1. low-density amorphous InGaZnO4 (5.24 g/cm³), Ga atom (bonded to 5 O; 3.40 Å from the defect) at an O vacancy (charge +2; the missing O was bonded to 2 In and 2 Zn; nearest metals In at 2.4 Å, Zn at 2.4 Å, Zn at 2.5 Å, In at 2.7 Å and Ga at 3.4 Å): r2SCAN (remark: not checked against measurements; a learned potential made the glass; without the cell's charged background, about 0.2 eV higher per unit of positive charge; with the core hole its sign may differ) initial-state gallium 1s core-electron binding energy minus its mean value in the film without defects 0.59 eV, initial-state Ga 1s core-level binding energy shift relative to the same atom in the defect-free structure 0.01 eV